{"formula": "LuAlO3", "sg": "I4/mcm", "xc": "PBE", "ΔEf [eV atom⁻¹]": -3.2}
{"formula": "B2 GaCo", "case": "(110) face, 16.3 Å slab", "xc": "PBE", "vacuum work function [eV]": 4.8}
{"formula": "L12 PtNi3", "sg": "Pm-3m", "case": "neutral Ni vacancy, 32-atom cell", "xc": "PBE", "average outward breathing displacement of the defect's nearest neighbours [Å]": -0.020, "max. displacement of host atoms [Å]": 0.040}
{"formula": "CrBr₂ (chromous bromide)", "sg": "C2/m, monoclinic", "xc": "HSE06", "remark": "not the ground state", "highest spin magnetic moment among all atomic sites [μ_B]": 3.796}